Computed values

Crystal  Space group  Functional  Remark  Mixing energy relative to AuCuHgI4 and NaCuHgI4 in the P222 structure [meV per atom]
NaAuCu2Hg2I8  F222  HSE06 hybrid DFT  doubtful: it includes the strain energy of another functional's geometry  7.120